{"compound": "cubic magnesium oxide", "space_group": "#225", "system": "V_Mg–N_O, charge -1, spin 1, approx. C2v", "method": "PBEsol on HSE06 geometries", "spin population summed over all Mg atoms [electrons]": 0.07, "spin population summed over all N atoms [electrons]": 1.44, "spin population summed over all O atoms [electrons]": 0.49}